Compound & Symmetry & System & Method & Remark & Result \\
\hline
α-cristobalite SiO$_2$(101) slab bearing 4.9 single silanols (≡Si-OH) per square nanometer of surface & - & band of the bend of OH bonded to Hf and Si (mixed with the bend of OH bonded to Si; one mode per cell) at the reacting site after the step Hf-O-H* + AlMe3 → Hf-O-AlMe2* + CH4 (earlier: HfCl4 binds at O-H and loses Cl as HCl, then H2O replaces the grafted group's Cl with OH, releasing HCl (three times)), 1.6 nm² supercell & rev-vdW-DF2 & such values missed their lab check in r2SCAN+rVV10; the product may have lower forms & vibrational frequency in the harmonic approximation 1057 1/cm \\
beta-gallia & #12 & iridium substituting for gallium, octahedral Ga position, charge q = 0, isotropic average & r2SCAN + T-matrix and Boltzmann transport & this method missed its lab check & lattice thermal conductivity at 300 K for a defect concentration of 1 × 10¹⁷ cm⁻³ 18.7 W/mK; lattice thermal conductivity κ$_L$ (300 K, 1e18 defects/cm³) 18.7 W/mK; 300 K lattice thermal conductivity at a defect density of 1E19 cm-3 18.5 W/mK; lattice thermal conductivity κ$_L$ (300 K, 1e20 defects/cm³) 16.7 W/mK; 300 K lattice thermal conductivity at a defect density of 1E21 cm-3 10.3 W/mK \\
4H-SiC & P63mc & Cl on C's site next to Si on C's site, 4H polytype, charge +3, on the C site with 4 Si at 1.89 Å & r2SCAN & such values missed their lab check; the frozen core may make Si's shifts 10 to 20% too large & initial-state ΔBE(Si 2p) vs. defect-free crystal (single atom at r = 3.5 Å from defect center) 0.43 eV; initial-state Si 2p ΔBE referenced to the defect-free host (1 atom, distance to defect center 3.6 Å, algebraic minimum over 2 nonequivalent sites at that distance) 1.34 eV; initial-state Si 2p core-level binding energy shift relative to the pristine crystal for an atom 3.6 Å from the defect center (higher value of 2 inequivalent site types at that distance) 1.96 eV \\
amorphous Ga-Zn-O with Ga:Zn = 5:1 & - & O atom (neighbours Ga at 1.85 Å (which has 4 O), Ga at 1.88 Å (5 O), Zn at 2.02 Å (4 O)), defect-free, melt-quenched sample 1, broadened by 1 eV, energy scale aligned to the experimental peak of ZnO & r2SCAN with a full core hole & such values missed their lab check; a learned potential made the glass & oxygen K-edge photoabsorption onset (defined by σ reaching 0.25 Mb) 532.53 eV; O K-edge XAS centroid (528–548 eV) 538.69 eV; energy of the 1st of 3 peaks in the oxygen K-edge X-ray absorption spectrum 534.0 eV; O K-edge XAS peak position (peak 2 of 3) 537.3 eV; photon energy at the 3rd of 3 O K-edge absorption maxima 540.6 eV \\